Calculated properties

According to r²SCAN, the (100) face of CdHg2Zn2Se5 [Imm2, No. 44] (4.2 Å film) has a surface energy of 0.24 J/m².

According to PBEsol, the (100) face of Cu2AlBSe4 [I-4, No. 82] (13.4 Å film) has a surface energy of 0.89 J/m².

At the PET-OMat-S (machine-learned potential) level, the (001) face of ReTe2 [Pa-3, No. 205] (9.8 Å film) shows a surface energy of 0.44 J/m².

According to LDA, the (010) face of Ni2AuAgSn4 [C2/m, No. 12] (6.1 Å film) (remark: doubtful: it includes the strain energy of another functional's geometry) has a surface energy of 1.28 J/m².